## amorphous mixed oxide of indium, gallium and zinc in the atomic proportions 10:1:1, O atom (bonded to 2 In and 1 Ga; 2.74 Å from the defect) at two interstitial H from a split H2 (charge 0; as one H on metal and a hydroxyl; the metals nearest to either H are In at 1.9 Å, In at 2.0 Å, In at 2.5 Å, In at 2.6 Å and In at 2.7 Å)
DFT-r2SCAN results
remark: not checked against measurements; a learned potential made the glass; with the core hole its sign may differ
initial-state O 1s binding-energy shift (relative to its element's mean in the defect-free film): 0.17 eV
initial-state O 1s binding-energy shift (relative to the same atom without the defect): -0.12 eV